Simulation summary

Bi2Cr2Ra in I4/mmm, at p = 1 GPa by TM => electronic density of states near the Fermi level (within about 0.2 eV) 0.567 states/eV per atom, maximum spin magnetic moment on a single atom 3.713 Bohr magnetons